crystal	space group	functional	formation energy [eV per atom]
Ag2CuSn	Pmn21	PET-OMat-S (machine-learned potential)	0.04